Computed values

According to r2SCAN, the Sr-In compound Sr<sub>3</sub>In<sub>8</sub> in Immm has a plasma frequency of 3.80 eV, a square root of the mean-square Fermi velocity of 6.96 ×10⁵ m/s, a resistivity–mean free path product (ρλ) of 26.1 ×10⁻¹⁶ Ω m², a smallest principal plasma frequency of 1.72 eV, a maximum Drude plasma frequency of 4.51 eV and a product of bulk resistivity and mean free path (ρ<sub>0λ</sub>) along the optimal axis of 17.3 ×10⁻¹⁶ Ω m².
At the r2SCAN level, orthorhombic Mn$_{4}$Si$_{2}$Y in No. 65 shows a plasma frequency of 1.97 eV, a square root of the mean-square Fermi velocity of 2.72 ×10⁵ m/s, a resistivity–mean free path product (ρλ) of 36.5 ×10⁻¹⁶ Ω m², a smallest principal plasma frequency of 0.86 eV, a maximum Drude plasma frequency of 2.57 eV and a product of bulk resistivity and mean free path (ρ<sub>0λ</sub>) along the optimal axis of 21.0 ×10⁻¹⁶ Ω m².
According to r2SCAN, ordered Zr<sub>1.5</sub>Ti<sub>0.5</sub>Zn in P4/mmm has a plasma frequency of 2.59 eV, a square root of the mean-square Fermi velocity of 2.61 ×10⁵ m/s, a resistivity–mean free path product (ρλ) of 20.3 ×10⁻¹⁶ Ω m², a smallest principal plasma frequency of 2.03 eV, a maximum Drude plasma frequency of 2.83 eV and a product of bulk resistivity and mean free path (ρ<sub>0λ</sub>) along the optimal axis of 17.3 ×10⁻¹⁶ Ω m².
According to r2SCAN, ErAgGe (erbium silver germanide) in P-62m has a plasma frequency of 1.36 eV, a square root of the mean-square Fermi velocity of 3.91 ×10⁵ m/s, a resistivity–mean free path product (ρλ) of 113 ×10⁻¹⁶ Ω m², a smallest principal plasma frequency of 0.91 eV, a maximum Drude plasma frequency of 1.98 eV and a product of bulk resistivity and mean free path (ρ<sub>0λ</sub>) along the optimal axis of 57.6 ×10⁻¹⁶ Ω m².
At the r2SCAN level, Li3La3InSi2 in P-62m shows a plasma frequency of 2.09 eV, a square root of the mean-square Fermi velocity of 3.75 ×10⁵ m/s, a resistivity–mean free path product (ρλ) of 49.0 ×10⁻¹⁶ Ω m², a smallest principal plasma frequency of 1.32 eV, a maximum Drude plasma frequency of 3.11 eV and a product of bulk resistivity and mean free path (ρ<sub>0λ</sub>) along the optimal axis of 27.1 ×10⁻¹⁶ Ω m².
According to r2SCAN, the Ta-Nb-V compound Ta<sub>4</sub>Nb<sub>3</sub>V in P4/mmm has a plasma frequency of 5.67 eV, a square root of the mean-square Fermi velocity of 4.32 ×10⁵ m/s, a resistivity–mean free path product (ρλ) of 6.93 ×10⁻¹⁶ Ω m², a smallest principal plasma frequency of 4.37 eV, a maximum Drude plasma frequency of 6.22 eV and a product of bulk resistivity and mean free path (ρ<sub>0λ</sub>) along the optimal axis of 5.64 ×10⁻¹⁶ Ω m².
At the r2SCAN level, the Hf-Cu-Zn compound Hf<sub>3</sub>Cu<sub>2</sub>Zn<sub>3</sub> in P-62m shows a plasma frequency of 3.62 eV, a square root of the mean-square Fermi velocity of 3.27 ×10⁵ m/s, a resistivity–mean free path product (ρλ) of 12.8 ×10⁻¹⁶ Ω m², a smallest principal plasma frequency of 2.39 eV, a maximum Drude plasma frequency of 5.29 eV and a product of bulk resistivity and mean free path (ρ<sub>0λ</sub>) along the optimal axis of 6.11 ×10⁻¹⁶ Ω m².
At the r2SCAN level, YMoB<sub>3</sub> (yttrium molybdenum boride) in P2<sub>1</sub>/m shows a plasma frequency of 3.39 eV, a square root of the mean-square Fermi velocity of 5.10 ×10⁵ m/s, a resistivity–mean free path product (ρλ) of 22.9 ×10⁻¹⁶ Ω m², a smallest principal plasma frequency of 3.00 eV, a maximum Drude plasma frequency of 3.93 eV and a product of bulk resistivity and mean free path (ρ<sub>0λ</sub>) along the optimal axis of 18.0 ×10⁻¹⁶ Ω m².
At the r2SCAN level, SrMgZn2 in Pnma shows a plasma frequency of 3.96 eV, a square root of the mean-square Fermi velocity of 4.93 ×10⁵ m/s, a resistivity–mean free path product (ρλ) of 17.3 ×10⁻¹⁶ Ω m², a smallest principal plasma frequency of 3.21 eV, a maximum Drude plasma frequency of 5.08 eV and a product of bulk resistivity and mean free path (ρ<sub>0λ</sub>) along the optimal axis of 11.7 ×10⁻¹⁶ Ω m².
According to r2SCAN, the Fe-Pt compound Fe<sub>5</sub>Pt in Cmmm has a plasma frequency of 6.08 eV, a square root of the mean-square Fermi velocity of 6.83 ×10⁵ m/s, a resistivity–mean free path product (ρλ) of 11.0 ×10⁻¹⁶ Ω m², a smallest principal plasma frequency of 5.94 eV, a maximum Drude plasma frequency of 6.15 eV and a product of bulk resistivity and mean free path (ρ<sub>0λ</sub>) along the optimal axis of 10.4 ×10⁻¹⁶ Ω m².
According to r2SCAN, YSc3Ag4 in P4/mmm has a plasma frequency of 4.80 eV, a square root of the mean-square Fermi velocity of 5.19 ×10⁵ m/s, a resistivity–mean free path product (ρλ) of 11.6 ×10⁻¹⁶ Ω m², a smallest principal plasma frequency of 4.39 eV, a maximum Drude plasma frequency of 4.99 eV and a product of bulk resistivity and mean free path (ρ<sub>0λ</sub>) along the optimal axis of 10.6 ×10⁻¹⁶ Ω m².
According to r2SCAN, the Mg-Fe-Rh-Ga compound MgFeRh<sub>4</sub>Ga<sub>2</sub> in P4/mmm has a plasma frequency of 4.15 eV, a square root of the mean-square Fermi velocity of 7.69 ×10⁵ m/s, a resistivity–mean free path product (ρλ) of 23.4 ×10⁻¹⁶ Ω m², a smallest principal plasma frequency of 3.66 eV, a maximum Drude plasma frequency of 4.38 eV and a product of bulk resistivity and mean free path (ρ<sub>0λ</sub>) along the optimal axis of 21.0 ×10⁻¹⁶ Ω m².
According to r2SCAN, the Hf-Rh-Pd-Sn compound HfRhPdSn in F-43m has a plasma frequency of 3.98 eV, a square root of the mean-square Fermi velocity of 4.47 ×10⁵ m/s and a resistivity–mean free path product (ρλ) of 14.3 ×10⁻¹⁶ Ω m².
According to r2SCAN, the Sc-Zr-Ni compound Sc<sub>4</sub>ZrNi<sub>5</sub> in P4/mmm has a plasma frequency of 5.41 eV, a square root of the mean-square Fermi velocity of 4.97 ×10⁵ m/s, a resistivity–mean free path product (ρλ) of 8.72 ×10⁻¹⁶ Ω m², a smallest principal plasma frequency of 5.21 eV, a maximum Drude plasma frequency of 5.51 eV and a product of bulk resistivity and mean free path (ρ<sub>0λ</sub>) along the optimal axis of 8.19 ×10⁻¹⁶ Ω m².
At the r2SCAN level, VNi<sub>9</sub>Ge<sub>2</sub> (vanadium nickel germanide) in P4/mmm shows a plasma frequency of 2.00 eV, a square root of the mean-square Fermi velocity of 1.99 ×10⁵ m/s, a resistivity–mean free path product (ρλ) of 26.5 ×10⁻¹⁶ Ω m², a smallest principal plasma frequency of 1.32 eV, a maximum Drude plasma frequency of 2.26 eV and a product of bulk resistivity and mean free path (ρ<sub>0λ</sub>) along the optimal axis of 21.4 ×10⁻¹⁶ Ω m².
According to r2SCAN, the Ca-La-Sn compound Ca<sub>3</sub>LaSn<sub>12</sub> in P4/mmm has a plasma frequency of 4.93 eV, a square root of the mean-square Fermi velocity of 7.98 ×10⁵ m/s, a resistivity–mean free path product (ρλ) of 17.4 ×10⁻¹⁶ Ω m², a smallest principal plasma frequency of 4.87 eV, a maximum Drude plasma frequency of 5.07 eV and a product of bulk resistivity and mean free path (ρ<sub>0λ</sub>) along the optimal axis of 16.7 ×10⁻¹⁶ Ω m².